First-principles data

[DFT (r2SCAN)] TaNbMn (Imma, orthorhombic), spins alternating (001) planes (remark: doubtful: it includes the strain energy of another functional's geometry): energy relative to the ferromagnetic start = -36.32 meV per Mn atom
[DFT (r2SCAN)] BaMn2PSb (I4mm), spins alternating (100) planes (remark: doubtful: it includes the strain energy of another functional's geometry): energy relative to the ferromagnetic start = -574.2 meV per Mn atom
[hybrid DFT (HSE06)] PbMn2F6 (P-31m, trigonal), spins alternating (0001) planes (remark: doubtful: it includes the strain energy of another functional's geometry): energy relative to the ferromagnetic start = -1.37 meV per Mn atom
[PBEsol+U] ZnMn2SnO6 (R3, rhombohedral), no spin (remark: doubtful: it includes the strain energy of another functional's geometry): energy relative to the ferromagnetic start = 3091 meV per Mn atom
[MS1] Hf3Zr2MnGaSb2 (Amm2, orthorhombic), spins alternating (100) planes (remark: doubtful: it includes the strain energy of another functional's geometry): energy relative to the ferromagnetic start = 115.7 meV per Mn atom
[PBEsol+SOC] MnPdPtO6 (P-31c, trigonal), spins alternating (0001) planes (remark: doubtful: it includes the strain energy of another functional's geometry): energy relative to the ferromagnetic start = 0.83 meV per Mn atom
[hybrid DFT (HSE06)] MnPd2Al4 (R-3m, rhombohedral), no spin (remark: doubtful: it includes the strain energy of another functional's geometry): energy relative to the ferromagnetic start = 1540 meV per Mn atom
[DFT (PBEsol)] Cd4MnS4Se (I-4, tetragonal), no spin: energy relative to the ferromagnetic start = 1926 meV per Mn atom
[PBEsol+U] Na2MnF6 (P-31m, trigonal), no spin (remark: doubtful: it includes the strain energy of another functional's geometry): energy relative to the ferromagnetic start = 3413 meV per Mn atom
[DFT (r2SCAN)] MnPtS2 (R-3m), spins alternating (0001) planes (remark: doubtful: it includes the strain energy of another functional's geometry): energy relative to the ferromagnetic start = 26.94 meV per Mn atom
[vdW-DF-cx] TaMn2S6 (C2/m, monoclinic), spins alternating (010) planes (remark: doubtful: it includes the strain energy of another functional's geometry): energy relative to the ferromagnetic start = 130.4 meV per Mn atom
[hybrid DFT (HSE06)] Rb2MnF6 (P63mc, hexagonal), spins alternating (0001) planes (remark: doubtful: it includes the strain energy of another functional's geometry): energy relative to the ferromagnetic start = 0.09 meV per Mn atom
[DFT (LDA)] Sc2MnTeO8 (Cmmm, orthorhombic), no spin (remark: doubtful: it includes the strain energy of another functional's geometry): energy relative to the ferromagnetic start = 785.9 meV per Mn atom
[SCAN+rVV10] Zr2MnS4 (Fd-3m, cubic), spins alternating (001) planes (remark: doubtful: it includes the strain energy of another functional's geometry): energy relative to the ferromagnetic start = 21.10 meV per Mn atom
[hybrid DFT (HSE06)] Li5MnPt6 (Immm, orthorhombic), spins alternating (110) planes (remark: doubtful: it includes the strain energy of another functional's geometry): energy relative to the ferromagnetic start = -0.55 meV per Mn atom
[r2SCAN+D3(BJ)] MnO4 (P2/m, monoclinic), spins alternating (001) planes (remark: doubtful: it includes the strain energy of another functional's geometry): energy relative to the ferromagnetic start = 425.7 meV per Mn atom
[BEEF-vdW] KMnBiCl6 (P312), no spin (remark: doubtful: it includes the strain energy of another functional's geometry): energy relative to the ferromagnetic start = 2860 meV per Mn atom
[WC] LaMn2GeSi (I4mm, tetragonal), no spin (remark: doubtful: it includes the strain energy of another functional's geometry): energy relative to the ferromagnetic start = 264.1 meV per Mn atom
[DFT (r2SCAN)] InMnGaCl6 (P312, trigonal), no spin (remark: doubtful: it includes the strain energy of another functional's geometry): energy relative to the ferromagnetic start = 3237 meV per Mn atom
[DFT (PBEsol)] Sr2Mn3Bi2O2 (I4/mmm, tetragonal), no spin (remark: doubtful): energy relative to the ferromagnetic start = 564.2 meV per Mn atom
[DFT (PBEsol)] MnGe4S5 (I4, tetragonal), no spin: energy relative to the ferromagnetic start = 1430 meV per Mn atom
[rMS-RPBEl] ordered MnPt5As0.5P0.5 (I4/mmm, tetragonal), spins alternating (101) planes (remark: doubtful: it includes the strain energy of another functional's geometry): energy relative to the ferromagnetic start = 66.56 meV per Mn atom
[r2SCAN+rVV10] MnGeTe3 (R-3, rhombohedral), spins alternating (10-10) planes (remark: doubtful: it includes the strain energy of another functional's geometry): energy relative to the ferromagnetic start = 146.0 meV per Mn atom
[DFT (LDA)] Mn2Hf2CSi2 (I4/mmm, tetragonal), no spin (remark: doubtful: it includes the strain energy of another functional's geometry): energy relative to the ferromagnetic start = 23.19 meV per Mn atom